α-cristobalite SiO2(101) with 4.9 single silanols per nm², band of the Si-O stretch of OH bonded to Hf and Si (mixed with the torsion of OH bonded to Si; 2 modes per cell) at the reacting site before the step Hf-O-H* + ZrCl4 → Hf-O-ZrCl3* + HCl (earlier: HfCl4 binds at O-H and loses Cl as HCl, then H2O replaces the grafted group's Cl with OH, releasing HCl (three times)), 1.6 nm² cell by r2SCAN+rVV10 (remark: such values missed their lab check in r2SCAN+rVV10) -> ω$_{harm}$ (lowest mode of the band) 839 cm-1, harmonic vibrational frequency of the band's highest mode 857 cm-1, ν̃_harm (E ⊥ surface) 855 cm-1, harmonic wavenumber ν̃ probed by an in-plane electric field 842 cm-1